DFT results

Q: What does GGA-PBEsol give for the (1 1 0) face of PdAl2 in Fm-3m, no. 225 (18.7 Å thin film)?
A: The DOS near EF (about ±0.2 eV) is 0.389 states/eV per atom.